Simulation summary

We ran HSE06-D3(BJ)//r²SCAN+rVV10 on the etch step (*NH)(*O)Si(OH)2 + H2O(g) + H2O(g) → (*NH)Si(OH)3 + *OH + H2O(g) (H2O breaking the Si-O back bond, with a second H2O as the proton's relay; once the site has reacted with 1 H2O) on amorphous Si2N2O with 1.7 NH2, 3.4 OH and 3.4 NH per nm² (at the Si that starts bonded to O at 1.62, O at 1.63, O at 1.66 and N at 1.71 Å, whose 1.66 Å bond breaks, 1.18 nm² cell) (remark: r2SCAN+rVV10 missed its lab check on barriers; a higher saddle may lie on the way; its edge-sharing tetrahedra may be unusually reactive; one patch of a glass that a learned potential made; one site of one small amorphous model; the saddle covers only a later part of the step; the surface is metastable, as it has a lower form) and found that its ΔE‡ relative to the adsorbed reactants is 2.46 eV and its E(TS) − E(separated reactants) is 0.95 eV.
When the reaction N-H* + Sn(tBu)(NMe2)3 → N-Sn(tBu)(NMe2)2* + HNMe2 (first ligand exchange) on β-Si3N4(0001) slab with 6.0 NH2 and 6.0 NH surface sites per nm² (slab area 1.50 nm² per cell) is calculated with HSE06-D3(BJ)//r²SCAN+rVV10 with a ωB97M-V cluster correction (remark: r2SCAN+rVV10 missed its lab check on barriers), the barrier height ΔE‡ referenced to the adsorbed reactant state is 1.36 eV, the ΔE‡ relative to separated reactants is 0.36 eV and the E_a,rev (from adsorbed products) is 0.40 eV.
When the etch step (*Ge)SiH3 + HF(g) + H2O(g) → *GeH + H2O(g) + SiH3F(g) (HF breaking the last Si-Ge back bond, with H2O as the proton's relay) on Ge(111), with one H on each top Ge atom (1.25 nm² cell) is calculated with HSE06-D3(BJ)//r²SCAN+rVV10 with a CCSD(T) cluster correction (remark: r2SCAN+rVV10 missed its lab check on barriers), the ΔE‡ relative to the adsorbed reactants is 1.20 eV, the E(TS) − E(separated reactants) is 0.61 eV and the reverse barrier height measured from the adsorbed product state is 1.84 eV.
When the reaction O-SnBr3* + H2O → O-SnBr2(OH)* + HBr (co-reactant's ligand exchange; following O-H* + SnBr4 → O-SnBr3* + HBr; the grafted Sn is bonded to one O and one OH of the surface) on hydroxylated wurtzite ZnO(0001), with 5.6 bridging OH per nm² (1.08 nm² cell) is calculated with RPBE//r²SCAN+rVV10 (remark: r2SCAN+rVV10 missed its lab check on barriers; a lower path may exist; other bonds change too; the barrier may be largely the molecule's release from another site; the polar slab has an unscreened field; the products lie above the transition state; the reference surface relaxed to a lower form; the saddle covers only part of the step; the saddle may be that of another motion), the forward reaction barrier from the adsorbed state is 0.71 eV, the apparent activation energy (TS relative to the separated reactants) is 0.03 eV and the max(E_j − E_i) over all states i and later states j of the reaction path, including the desorbed state is 1.27 eV.
When the reaction O-H* + SiHMe(OEt)2 → O-SiHMe(OEt)* + EtOH (first ligand exchange) on SiO2(101) (α-cristobalite, 4.9 single silanols/nm²) (slab area 1.63 nm² per cell) is calculated with HSE06-D3(BJ)//r²SCAN+rVV10 with a ωB97M-V cluster correction (remark: r2SCAN+rVV10 missed its lab check on barriers), the barrier height ΔE‡ referenced to the adsorbed reactant state is 1.25 eV, the ΔE‡ relative to separated reactants is 0.16 eV, the E_a,rev (from adsorbed products) is 1.28 eV and the overall barrier E_b (biggest climb from any state to a downstream state, up to and including desorption) is 1.25 eV.
We ran RPBE//r²SCAN+rVV10 on the reaction SiH2Cl2(g) → SiHCl2* + H* (dissociative adsorption) at neighbouring atoms of two dimers in one row (bare Si and bare Si) on 2×1-reconstructed clean Si(001) (periodic surface cell, 2.36 nm²) (remark: r2SCAN+rVV10 missed its lab check on barriers; the path was followed in a higher electronic state) and found that its forward reaction barrier from the adsorbed state is 0.17 eV.
We ran rev-vdW-DF2 on r²SCAN+rVV10 geometries on the reaction Al-N + NH3 → Al-NH2 + H-N of one molecule with one Al-N bond in Al3O3N glass (bond with the minimum transition-state energy among those sampled) (remark: barely checked against measurements; a learned potential made the glass; probably about 0.2 eV too low, to judge by coupled cluster on molecules; the search is unsure in glasses with a metal; the molecule may have easier ways to react; includes the molecule's move from another atom, where it may react more easily) and found that its barrier to reaction from the molecule's energetically most favourable state beside the bond is 0.06 eV.
When the reaction C2H5* + H* → C2H6(g) (recombinative desorption) at two neighbouring top atoms (N-C2H5 and N-H) on otherwise H-covered GaN(000-1) (H on three top atoms in four, 1.05 nm² cell) is calculated with HSE06-D3(BJ)//r²SCAN+rVV10 (remark: r2SCAN+rVV10 missed its lab check on barriers; a spin crossing wasn't calculated; its electronic state is in doubt), the activation energy is 4.14 eV and the activation energy of the reverse reaction starting from the adsorbed products is 0.27 eV.